{"formula": "reaction Rh(hfac)(CO)2* → Rh(CO)2* + hfac* on Rh(211) precovered with 10.1 H per nm²", "case": "1.78 nm² cell, hfac: hexafluoroacetylacetonate", "xc": "rev-vdW-DF2", "remark": "the barrier may be far too high, as the path may not begin at the reactant's lowest pose; DFT didn't follow the whole path", "length of the breaking Rh-O bond in the transition state [Å]": 2.21, "imaginary frequency of the transition state (magnitude, rigid slab) [cm-1]": 78, "Bader charge on the adsorbate in the transition state (net) [e]": -0.82, "ZPE difference between transition state and initial state [eV]": -0.02}